gas-phase reaction Rh(C5Me5)(cod) → Rh(cod) + C5Me5, cod: 1,5-cyclooctadiene by a collision-limit estimate on r2SCAN-D4//PBE0-D3(BJ) (remark: not checked against measurements) -> upper bound on log10(k∞/s⁻¹) at 200 °C -20.2, upper bound on log10(k∞/s⁻¹) at 300 °C -13.0, upper bound on log10(k∞/s⁻¹) at 400 °C -8.1
amorphous indium gallium zinc oxide with an atomic ratio of In:Ga:Zn = 3:1:1, O atom (neighbours Zn at 2.18 Å (which has 5 O), In at 2.18 Å (5 O), In at 2.19 Å (6 O), In at 2.41 Å (5 O); 3.36 Å from the defect) at an O vacancy with one H 2.8 Å away (charge -1; as H on metal; the missing O was bonded to 3 In and 1 Ga; the metals nearest to the vacant site are Ga at 1.4 Å, In at 2.0 Å, In at 2.5 Å, In at 3.6 Å and Ga at 3.9 Å) by LAK on r2SCAN geometries (remark: such values missed their lab check; a learned potential made the glass; metals trap two of the electrons, and in HSE06 such forms are almost never as stable as charge +1) -> ¹⁷O quadrupole coupling C_Q (eQV_zz/h) -2.68 MHz, electric-field-gradient (EFG) asymmetry η 0.14
wurtzite GaN (P63mc), Ca on Ga's site next to P on N's site, net spin 1 μB at charge 0 and 0 μB at charge -1 by HSE06 (remark: the pair isn't bound at some charges; such values missed their lab check) -> spectral width of the emission at T = 0 K (e⁻ capture, initial q = 0) 0.37 eV, emission FWHM at 0 K for hole capture in charge state -1 0.34 eV
Ge, C-vacancy complex (C_{Ge}–V_{Ge}), at the measured lattice, charge -2, spin 1, about Cs symmetry, nucleus: Ge with 4 Ge at 2.46 to 2.51 Å, 4.92 Å from the atom with the most spin, mean of 2 alike by r2SCAN on HSE06 geometries (remark: the isotropic part lacks core polarization) -> ⁷³Ge Fermi contact hyperfine interaction -4.44 MHz, anisotropic ⁷³Ge hyperfine coupling constant b (A∥ = a + 2b) -0.53 MHz
zinc-blende BN, Be–C complex (Be_{B}–C_{N}), charge 0, atom: B with 1 C at 1.55 Å and 3 N at 1.55 to 1.61 Å, 1.5 Å from the defect by PBEsol ΔSCF on r2SCAN geometries (remark: such values missed their lab check, which had only other elements) -> binding-energy shift of the B 1s photoemission peak from its position in the defect-free material -0.87 eV
MoSSe/MoSSe bilayer (AbA BcB, bottom layer S-Mo-Se, top layer Se-Mo-S, both read upward), compressed along the stacking direction at 2 GPa, stacking written bottom first, anions in caps by HSE06 on r2SCAN+rVV10 geometries (remark: not checked against measurements) -> calculated bandgap energy 1.72 eV
cubic BN (F-43m) with C on 3.12% of the N sites (2.7×10²¹ cm⁻³), periodic array of neutral dopants, at the undoped r2SCAN lattice, site symmetry -43m, no spin-orbit coupling by HSE06 on r2SCAN geometries (remark: this method missed its lab check; another form is close in energy, and other methods may prefer it; the mass is rough, as the band is strongly mixed) -> hole effective mass from the plasma frequency 0.748 m_0, plasma energy Ep without background dielectric screening 2.21 eV
interstitial O near the orthorhombic Hf0.5Zr0.5O2(100)/amorphous Al2O3 interface, 4.1 Å into the amorphous Al2O3 from interface 1, bonded to 3 Al at charge 0, bonded to 3 Al at charge -2, Fermi level at the VBM of orthorhombic Hf0.5Zr0.5O2, against O2 molecules by HSE06 (remark: one site in one model; its depth differs with its charge; not checked against measurements) -> defect formation energy E_f for q = -1 3.73 eV